DFT results

PET-OMat-S (machine-learned potential) run on Fe3AlSi2 [P4/mmm] finished: modulus of rigidity (Hill average) = 123.8 GPa, modulus of elasticity (Hill average) = 310.6 GPa, C11 = 380.0 GPa, C12 = 130.9 GPa, C13 = 127.0 GPa, C33 = 368.9 GPa
TM run on antifluorite dimagnesium carbide finished: volume per atom = 13 Å3/atom
r2SCAN+rVV10 run on Pt2Cu3Au3 [P2/m], 1 + 1 superlattice finished: density of states within about 0.4 eV of the Fermi energy = 0.347 states/eV per atom
SevenNet-0 (machine-learned potential) run on LaWFe [Imma] finished: volume per atom = 19 Å3/atom
WC run on La2CoNi [P-6m2], 2 + 2 superlattice finished: density of states within about 0.4 eV of the Fermi energy = 0.906 states/eV per atom
DFT (r2SCAN) run on Zr2PtCo3Si2Ge2 [Pmm2], 1 + 1 superlattice finished: density of states within about 0.4 eV of the Fermi energy = 0.475 states/eV per atom
DFT (PBEsol) run on Ba2Sr2Hg3Ga [Pmm2], 1 + 1 superlattice finished: computed band gap Eg = 0.0 eV
PBEsol+D3(BJ) run on MgZnO2 [P4/mmm], 1 + 1 superlattice finished: modulus of rigidity (Hill average) = 104.7 GPa, modulus of elasticity (Hill average) = 263.9 GPa, Voigt-Reuss-Hill Poisson ratio ν_VRH = 0.261, isotropic aggregate VP = 7.733 km/s, polycrystalline shear wave velocity = 4.399 km/s, elastic Debye temperature θD = 691.3 K
EV93 run on Cd4MgHgSe4Te2 [Pmn2_1], 2 + 2 superlattice finished: harmonic mean of the directional hole effective masses = 0.271 m_0
DFT (PBEsol) run on Ca2MoSeO8 [I-4], 1 + 1 superlattice (remark: doubtful) finished: CBM effective mass = 5.54 m_0
PET-MAD-S 1.6 (machine-learned potential) run on BaSrMgZnN [Pmmm], 1 + 1 superlattice finished: compression modulus = 41 GPa
DFT (r2SCAN) run on SbInO3 [R3c] finished: cell parameter a = 5.964 Å, length of lattice vector c = 15.38 Å, ρ_calc = 5.984 g/cc, average nearest-neighbour interatomic distance = 2.020 Å, avg. distance from Sb to its 3 NNs = 2.000 Å
HSE03 run on neptunyl fluoride, 2D slab, two layers, parallel, O over F finished: magnetic moment per atom = 0.2 Bohr magnetons per atom
PET-OMAD-S (machine-learned potential) run on SrCaAg2P2 [P-3m1] finished: C44 = 33.34 GPa, Γ-point frequency of the computational cell's topmost phonon branch = 264.3 cm^-1, Voigt-Reuss-Hill Poisson ratio ν_VRH = 0.251, isotropic aggregate VP = 4.602 km/s, polycrystalline shear wave velocity = 2.653 km/s, elastic Debye temperature θD = 316.5 K
BEEF-vdW run on MgPtGa [P6_3/mmc] finished: volume per atom = 17 Å3/atom
DFT (PBEsol) run on Sr2La2LiCuS2Te4 [Amm2], 1 + 1 superlattice finished: volume per atom = 28 Å3/atom